{"compound": "Mo3Nb2Ta(010)", "space_group": "#65", "system": "9.2 Å thick film", "method": "BLYP", "remark": "doubtful: it includes the strain energy of another functional's geometry", "surface formation energy [J/m²]": 1.96}
{"compound": "ordered SnS0.5Se1.5", "space_group": "#156", "method": "rVV10", "theoretical largest gap near EF [eV]": 0.328, "theoretical energy separation between the highest filled and lowest empty states [eV]": 0.328}
{"compound": "ZnPdSr2", "space_group": "#160", "method": "SevenNet-0 (machine-learned potential)", "arithmetic mean of the Voigt and Reuss shear moduli [GPa]": 3.71, "E_VRH [GPa]": 10.32, "second-order elastic constant C11 [GPa]": 39.02, "second-order elastic constant C12 [GPa]": 28.98, "second-order elastic constant C13 [GPa]": 5.98, "second-order elastic constant C33 [GPa]": 14.24}
{"compound": "Cu4AuLa", "space_group": "#216", "system": "Cd-on-Au substitution, 1 out of 4", "method": "DFT-PBEsol", "near-Fermi-level density of states (DOS, window half-width ≈ 0.4 eV) [states/eV per atom]": 0.438}
{"compound": "CuTiZr2(110)", "space_group": "#123", "system": "6.5 Å thick film", "method": "DFT-HSE06", "remark": "doubtful: it includes the strain energy of another functional's geometry", "surface formation energy [J/m²]": 1.76}
{"compound": "CuFe3Sc2(10-10)", "space_group": "#194", "system": "12.5 Å thick film", "method": "DFT-PBEsol", "WF [eV]": 3.44}
{"compound": "Re2CoO8", "space_group": "#147", "system": "neutral vacancy on the Re sublattice, 33-atom cell, chemical potentials of the pure elements", "method": "DFT (LDA)", "remark": "doubtful: it includes the strain energy of another functional's geometry", "E_f [eV]": 11.28}
{"compound": "Bi4InBa", "space_group": "#216", "system": "Sb-on-Bi substitution, x_Sb = 25%", "method": "r2SCAN+SOC", "remark": "doubtful: the cells may differ in a second way, such as a distortion that only some of them made, so their differences needn't come from the stated change", "near-Fermi-level density of states (DOS, window half-width ≈ 0.4 eV) [states/eV per atom]": 0.428}
{"compound": "RhLaMgGe2(100)", "space_group": "#119", "system": "12.5 Å thick film", "method": "DFT-r2SCAN", "theoretical band gap [eV]": 0.00}
{"compound": "Cu2I3", "space_group": "Cc", "system": "Zn substituting for Cu (site 2 of 2), 1 in 12", "method": "GFN1-xTB (tight binding)", "near-Fermi-level density of states (DOS, window half-width ≈ 0.4 eV) [states/eV per atom]": 1.558}
{"compound": "Co3IrNb2(10-10)", "space_group": "#194", "system": "4.1 Å thick film", "method": "r2SCAN+rVV10", "WF [eV]": 4.11}
{"compound": "FePd2Au", "space_group": "P4/mmm", "system": "(110) surface, 7.8 Å film", "method": "HSE12s", "remark": "doubtful: it includes the strain energy of another functional's geometry", "surface formation energy [J/m²]": 1.24}
{"compound": "Al3Co2Ti(110)", "space_group": "#123", "system": "4.0 Å thick film", "method": "DFT-HSE06", "near-Fermi-level density of states (DOS, window half-width ≈ 0.2 eV) [states/eV per atom]": 0.252, "maximum local spin moment [Bohr magnetons]": 1.734}
{"compound": "CsSiP2O7F", "space_group": "#4", "system": "Sn-on-P substitution (site 2 of 2), 1 out of 8", "method": "DD-RSH-CAM", "remark": "doubtful", "theoretical largest gap near EF [eV]": 6.548}
{"compound": "Ta2SrO6", "space_group": "#62", "system": "Ba-on-Sr substitution, 1 out of 4", "method": "DFT-r2SCAN", "a-axis length [Å]": 11.01, "unit-cell edge length b [Å]": 7.680, "c [Å]": 5.709, "mean distance between the dopant and its 8 nearest neighbours [Å]": 2.707, "per-atom volume change ΔV/V0 [%]": 1.753}
{"compound": "CuMg2As2O8(001)", "space_group": "#2", "system": "18.6 Å thick film", "method": "PBEsol+DMFT", "largest paramagnetic-state d-shell local moment at long times [Bohr magnetons]": 0.864, "max. instantaneous d moment [Bohr magnetons]": 0.941}
{"compound": "Sc3GaO", "space_group": "P63/mmc", "system": "neutral Sc vacancy, 30-atom cell, from the pure elements", "method": "r2SCAN+rVV10", "E_f [eV]": 1.21}
{"compound": "CaPt2In7", "space_group": "Fmmm", "method": "DFT-r2SCAN", "near-Fermi-level density of states (DOS, window half-width ≈ 0.4 eV) [states/eV per atom]": 0.338}
{"compound": "Cs4CrTe4", "space_group": "I-42m", "system": "(110) surface, 10.6 Å film", "method": "DFT-PBEsol", "surface formation energy [J/m²]": 0.21}
{"compound": "Al4Ga3InP8", "space_group": "#160", "system": "neutral Ga-on-Al antisite (site 2 of 4), 48-atom supercell", "method": "DFT-PBEsol", "theoretical largest gap near EF [eV]": 1.100, "theoretical energy separation between the highest filled and lowest empty states [eV]": 1.100}
{"compound": "SnC2O4", "space_group": "#15", "system": "As-on-Sn substitution, 1 out of 6", "method": "DFT-r2SCAN", "theoretical largest gap near EF [eV]": 1.887, "theoretical energy separation between the highest filled and lowest empty states [eV]": 0.095}
{"compound": "Ga5N2P3(100)", "space_group": "#44", "system": "3.6 Å thick film", "method": "DFT-PBEsol", "CBM depth below vacuum [eV]": 3.69}
{"compound": "Y2SeSTe", "space_group": "#44", "method": "PET-OMAD-S (machine-learned potential)", "θD from elastic constants [K]": 242.5}
{"compound": "Mo2MgSi2(100)", "space_group": "#127", "system": "6.6 Å thick film", "method": "DFT-HSE06", "remark": "doubtful: it includes the strain energy of another functional's geometry", "surface formation energy [J/m²]": 2.80}
{"compound": "W4Nb", "space_group": "#87", "method": "DFT-PBEsol", "theoretical band gap [eV]": 0.00}
{"compound": "ordered In0.5Al0.5Cl3", "space_group": "#5", "system": "freestanding sheet, 1L nanosheet", "method": "r2SCAN+D3(BJ)", "E_vac − E_VBM [eV]": 8.33}
{"compound": "NbZr4C2N3", "space_group": "#160", "system": "Sn-on-Zr substitution (site 2 of 4), x_Sn = 25%", "method": "PBEsol+DMFT", "largest paramagnetic-state d-shell local moment at long times [Bohr magnetons]": 0.130, "max. instantaneous d moment [Bohr magnetons]": 1.598}
{"compound": "Pd9MoMg2", "space_group": "#123", "system": "In-on-Mg substitution, 1 out of 8", "method": "PET-OMat-S (machine-learned potential)", "substitution energy [eV]": 0.16}
{"compound": "Al7Ag4", "space_group": "#12", "method": "EAM (force field)", "arithmetic mean of the Voigt and Reuss shear moduli [GPa]": 29.14, "E_VRH [GPa]": 79.64, "Voigt-Reuss-Hill Poisson ratio ν_VRH": 0.367, "speed of sound (longitudinal, polycrystalline) [km s⁻¹]": 4.963, "vt (polycrystal) [km s⁻¹]": 2.277, "θD from elastic constants [K]": 299.1}
{"compound": "NdNaSe2", "space_group": "#166", "method": "DFT-PBEsol", "a-axis length [Å]": 4.224, "c [Å]": 20.42, "ρ [g/cm^3]": 5.134, "⟨dNN⟩ [Å]": 2.943, "minimum atomic pair distance r_min [Å]": 2.911, "lab value": "a = 4.25, c = 20.82 Å (α-NaFeO2 type, hexagonal axes)"}
{"compound": "CuCoLa2C", "space_group": "#123", "system": "neutral native Co interstitial, 30-atom cell, chemical potentials of the pure elements", "method": "PET-OMat-S (machine-learned potential)", "E_f [eV]": 0.82}
{"compound": "ScPd8", "space_group": "C2/m", "method": "DFT-HSE06", "near-Fermi-level density of states (DOS, window half-width ≈ 0.4 eV) [states/eV per atom]": 0.711}